Computed values

monoclinic Pd7Cu2 (C2/m, monoclinic)
functional: r²SCAN
remark: metallic, and in good metals electrons carry most of the heat
Pugh ratio (K/G): 3.41
longitudinal sound velocity: 4.69 km/s
vt: 2.15 km/s
mean acoustic wave velocity: 2.43 km/s
Debye temperature TD: 298 K
minimum lattice thermal conductivity: 0.85 W m-1 K-1

orthorhombic YNi2B6 (Immm, orthorhombic)
functional: r²SCAN
remark: metallic, and in good metals electrons carry most of the heat
Pugh ratio (K/G): 1.80
longitudinal sound velocity: 8.36 km/s
vt: 4.72 km/s
mean acoustic wave velocity: 5.25 km/s
Debye temperature TD: 753 K
minimum lattice thermal conductivity: 2.3 W m-1 K-1

trigonal Sc2TeO6 (P321, trigonal)
functional: r²SCAN
Pugh ratio (K/G): 2.30
longitudinal sound velocity: 7.37 km/s
vt: 3.87 km/s
mean acoustic wave velocity: 4.33 km/s
Debye temperature TD: 565 K
minimum lattice thermal conductivity: 1.6 W m-1 K-1

orthorhombic Ni3V2O8 (Cmce, orthorhombic)
functional: r2SCAN+U
Pugh ratio (K/G): 2.01
longitudinal sound velocity: 6.98 km/s
vt: 3.82 km/s
mean acoustic wave velocity: 4.26 km/s
Debye temperature TD: 575 K
minimum lattice thermal conductivity: 1.7 W m-1 K-1

orthorhombic Ba3Sr (Cmcm, orthorhombic)
functional: r²SCAN
remark: metallic, and in good metals electrons carry most of the heat
Pugh ratio (K/G): 1.51
longitudinal sound velocity: 2.28 km/s
vt: 1.35 km/s
mean acoustic wave velocity: 1.50 km/s
Debye temperature TD: 112 K
minimum lattice thermal conductivity: 0.18 W m-1 K-1

MgCo6As3P (P-6m2)
functional: r²SCAN
remark: metallic, and in good metals electrons carry most of the heat
Pugh ratio (K/G): 1.99
longitudinal sound velocity: 6.04 km/s
vt: 3.32 km/s
mean acoustic wave velocity: 3.70 km/s
Debye temperature TD: 476 K
minimum lattice thermal conductivity: 1.3 W m-1 K-1

triclinic Cs2Li2SiO4 (P-1, triclinic)
functional: r²SCAN
Pugh ratio (K/G): 1.96
longitudinal sound velocity: 4.13 km/s
vt: 2.28 km/s
mean acoustic wave velocity: 2.54 km/s
Debye temperature TD: 300 K
minimum lattice thermal conductivity: 0.76 W m-1 K-1

MnV(PO4)2 (P1)
functional: r2SCAN+U
Pugh ratio (K/G): 2.57
longitudinal sound velocity: 7.86 km/s
vt: 3.98 km/s
mean acoustic wave velocity: 4.46 km/s
Debye temperature TD: 577 K
minimum lattice thermal conductivity: 1.7 W m-1 K-1

rhombohedral Sc2FeZn3 (R-3m, rhombohedral)
functional: r²SCAN
remark: metallic, and in good metals electrons carry most of the heat
Pugh ratio (K/G): 1.80
longitudinal sound velocity: 5.29 km/s
vt: 2.98 km/s
mean acoustic wave velocity: 3.32 km/s
Debye temperature TD: 391 K
minimum lattice thermal conductivity: 0.98 W m-1 K-1

rhombohedral Sc8AsP3Se4 (R-3m, rhombohedral)
functional: r²SCAN
remark: metallic, and in good metals electrons carry most of the heat
Pugh ratio (K/G): 1.46
longitudinal sound velocity: 6.31 km/s
vt: 3.78 km/s
mean acoustic wave velocity: 4.18 km/s
Debye temperature TD: 460 K
minimum lattice thermal conductivity: 1.1 W m-1 K-1

tetragonal Nb5As4 (I4/m, tetragonal)
functional: r²SCAN
remark: metallic, and in good metals electrons carry most of the heat
Pugh ratio (K/G): 1.74
longitudinal sound velocity: 5.25 km/s
vt: 3.00 km/s
mean acoustic wave velocity: 3.33 km/s
Debye temperature TD: 372 K
minimum lattice thermal conductivity: 0.88 W m-1 K-1

monoclinic Mo2P4O15 (P21, monoclinic)
functional: r2SCAN+U
Pugh ratio (K/G): 1.10
longitudinal sound velocity: 5.29 km/s
vt: 3.39 km/s
mean acoustic wave velocity: 3.72 km/s
Debye temperature TD: 462 K
minimum lattice thermal conductivity: 1.2 W m-1 K-1